Relaxed structures from a DFT study of interstitial H in amorphous In-Si-Zn oxide (In:Si:Zn = 3:1:2)

They can include metastable forms and reference structures, such as a clean host or a free molecule. Learned potentials proposed many of the starting structures, and made any amorphous part.

A periodic cell (In30O85Si10Zn20), relaxed in r2SCAN:
145
Lattice="12.2316 0 0 0 12.2316 0 0 0 12.2316" pbc="T T T"
O 3.855 8.996 0.062
O 5.547 3.434 0.223
O 10.555 3.362 0.153
Zn 7.182 10.222 0.152
Si 11.61 4.556 0.327
Zn 8.241 0.722 0.407
Zn 11.062 1.311 0.423
Zn 3.814 4.488 0.351
O 7.957 5.018 0.399
Zn 8.667 6.804 0.457
O 4.927 6.365 0.633
O 2.956 2.69 0.722
O 10.672 9.09 0.709
O 11.429 11.593 0.722
O 1.232 7.391 0.813
In 4.921 1.478 0.923
O 0.74 1.513 0.997
O 10.936 5.879 1.006
O 0.746 4.165 1.097
O 6.609 0.269 1.318
Si 1.556 2.826 1.542
O 3.855 11.875 1.639
O 9.57 1.346 1.702
In 6.355 4.837 1.734
Zn 0.852 11.316 1.726
O 6.293 9.642 1.803
Zn 9.223 3.252 1.884
In 4.103 9.855 1.927
O 8.962 7.462 2.321
Si 1.148 7.943 2.34
O 4.128 4.696 2.418
O 1.695 9.487 2.378
In 4.218 6.725 2.64
O 8.87 10.742 2.676
O 7.566 3.588 2.861
In 10.272 9.223 2.91
Zn 7.211 8.171 2.993
O 4.813 1.987 3.13
O 1.797 2.934 3.123
O 11.906 7.718 3.054
In 6.911 11.263 3.147
In 10.324 6.114 3.239
O 2.114 6.965 3.23
O 10.469 4.019 3.345
O 6.313 6.386 3.283
O 11.622 10.814 3.27
In 10.05 0.077 3.405
O 4.347 8.555 3.477
O 1.67 12.202 3.522
In 3.649 0.347 3.688
O 11.272 1.637 4.129
In 3.56 3.696 4.123
O 7.982 0.651 4.223
In 6.662 2.316 4.178
Zn 0.944 1.623 4.344
Zn 1.02 10.495 4.324
O 6.971 9.36 4.519
O 5.153 11.438 4.529
Si 10.803 3.103 4.701
O 9.783 8.919 4.918
Zn 6.467 5.642 5.045
O 5.406 3.938 5.134
O 9.612 6.15 5.178
O 2.814 2.051 5.276
In 1.809 7.434 5.258
In 5.032 9.292 5.288
O 2.513 9.406 5.323
O 3.154 5.663 5.425
O 12.075 3.647 5.534
O 9.451 2.886 5.643
Zn 8.449 10.049 5.667
O 10.047 11.736 5.728
O 0.449 11.049 6.101
O 5.368 7.047 6.199
O 6.508 1.725 6.266
In 8.5 0.847 6.386
Zn 9.194 4.697 6.396
O 0.22 7.168 6.515
In 10.377 7.68 6.455
Zn 5.518 12.178 6.526
Si 4.006 6.249 6.688
Si 11.185 11.016 6.699
O 7.317 11.202 6.749
O 3.4 12.23 6.689
Si 2.803 1.501 6.812
O 7.272 4.989 6.801
O 1.229 1.479 7.222
In 5.681 3.418 7.239
O 4.693 9.864 7.245
In 2.409 10.449 7.178
Zn 12.155 4.047 7.409
O 3.006 7.355 7.38
O 10.528 9.706 7.379
O 10.686 5.296 7.589
O 3.734 2.388 7.783
O 4.524 5.208 7.828
O 11.344 12.141 7.975
In 6.765 6.507 8.143
O 8.834 7.242 8.24
O 0.966 9.405 8.224
Si 0.187 1.12 8.436
In 1.098 7.324 8.439
O 8.827 1.099 8.485
O 11.562 2.496 8.587
O 5.677 0.217 8.652
Zn 4.106 8.683 8.718
In 6.377 10.492 8.674
O 1.158 5.145 8.787
O 6.329 8.338 9.056
O 5.974 2.963 9.286
O 8.358 10.377 9.298
Zn 7.109 1.274 9.415
Zn 4.478 1.594 9.437
In 9.992 5.783 9.384
O 3.111 10.298 9.417
O 1.053 0.309 9.55
In 9.873 11.664 9.52
O 8.778 4.212 9.71
Zn 4.223 5.518 9.763
In 9.808 2.487 9.947
In 8.498 8.496 9.941
O 6.166 5.783 10.107
O 3.825 7.412 10.12
In 0.983 10.315 10.105
Si 1.349 4.496 10.295
O 1.396 2.916 10.388
O 0.854 7.986 10.472
O 11.09 10.243 10.644
O 10.726 0.889 10.75
O 9.902 7.154 10.89
O 5.881 10.338 10.881
In 7.034 3.963 10.956
O 2.724 5.107 10.986
O 7.929 1.907 11.095
O 12.169 5.089 11.061
O 3.981 0.879 11.155
In 3.927 10.942 11.235
In 5.552 7.781 11.343
In 1.84 1.135 11.378
Zn 2.523 7.712 11.563
O 7.55 8.203 11.802
O 1.831 11.241 11.865
In 11.667 7.526 11.95
O 8.965 11.056 11.991
Si 10.513 10.537 12.185
